Calculated properties

## tetragonal K$_3$MoO$_5$ [#129]
r²SCAN+U results
volume: 20.3 Å³ per atom

## orthorhombic CsRbSn$_2$I$_6$ [#26]
r2SCAN results
volume: 46.8 Å³ per atom

## tetragonal BaLaAlTiO$_6$ [#99]
r2SCAN results
volume: 11.9 Å³ per atom

## Li15MnO7N [Pm]
PBE0 results
volume: 8.2 Å³ per atom

## hexagonal Zr$_7$W$_2$Ge$_2$C$_8$ [#194]
r2SCAN results
volume: 13.4 Å³ per atom

## monoclinic CrVS$_3$ [#11]
r2SCAN results
volume: 17.4 Å³ per atom

## Ni4Al7Se2 [R-3m]
r2SCAN results
volume: 16.4 Å³ per atom

## cubic CeUSb$_2$ [#227]
r2SCAN results
volume: 32.7 Å³ per atom

## hexagonal BaNi$_5$Ga$_3$ [#194]
r2SCAN results
volume: 15.6 Å³ per atom

## Laves phase CsBi$_2$
r²SCAN+rVV10 results
volume: 37.9 Å³ per atom

## Mg7Be16N15 [C2/m]
r2SCAN results
volume: 7.6 Å³ per atom

## hexagonal W$_4$Co$_{15}$ [#176]
r2SCAN results
volume: 11.4 Å³ per atom